* calcite-type titanium(III) borate [#167], substitutional Zr on the Ti site, 1 out of 8: PBEsol average DOS within approximately ±0.4 eV of the Fermi level 0.501 states/eV per atom, spin polarisation near the Fermi level 95.23 %, net magnetic moment of the simulation cell (spin only) 8 μB, maximum atom-resolved spin moment 0.890 μB
* Pt5Ni7 [C2/m], (001) surface, 5.5 Å film: PBEsol average DOS within approximately ±0.2 eV of the Fermi level 1.673 states/eV per atom, spin polarisation near the Fermi level -54.19 %, maximum atom-resolved spin moment 0.852 μB